First-principles data

H abstraction step Ir(N,N′-dimethylacetamidinate)(CO)2* → Ir(CH3NC(CH3)NCH2)(CO)2* + H* on iridium(111) at an Zn precoverage of 15.5 nm⁻², 1.61 nm² cell, Me-amd: N,N'-dimethylacetamidinate; harmonic transition-state theory on RPBE//rev-vdW-DF2 (remark: may be too fast, as any rise to the separated fragments isn't counted; the reactant is unbound in this method, so this means little); log10(k1/s⁻¹), forward step, T = 200 °C -6.9; log10(k1/s⁻¹), forward step, T = 300 °C -3.6; log10(k1/s⁻¹), forward step, T = 400 °C -1.2